| Formula | Space group | Case | Functional | Remark | Substitution energy [eV] |
|---|---|---|---|---|---|
| Co9S8 | I4/mmm | Cu substituting for Co (6-fold site), 1 in 18 | DFT (PBEsol) | - | 1.53 |
| trigonal K2PtC2 | P-3m1 | gold-for-platinum substitution, substitution level 1/6 | DFT (PBEsol) | doubtful | 0.76 |
| spinel cadmium gallate | - | lead-for-gallium substitution, substitution level 1/8 | PET-OMAD-S (machine-learned potential) | - | 3.30 |
| NbMo3S8 | Pmm2 | P substituting for S (site 1 of 4), 1 in 16 | PBE+D3(BJ) | - | 1.93 |
| w-boron arsenide | - | selenium-for-arsenic substitution, -2% biaxial strain in the (0001) plane, 1/18 doping | DFT (PBEsol) | doubtful: it includes the strain energy of another functional's geometry | 1.79 |
| rhombohedral GST124 (GeSb2Te4) | R3m | indium-for-germanium substitution, substitution level 1/4 | DFT (PBE) | doubtful: it includes the strain energy of another functional's geometry | -0.30 |
| orthorhombic LaB4C2 | Amm2 | hafnium-for-lanthanum substitution, substitution level 1/4 | DFT (PBE) | - | 2.58 |
| HfNbC2 | P4/mmm | Zr substituting for Hf, 1 in 8 | PET-MAD-S 1.6 (machine-learned potential) | - | 0.24 |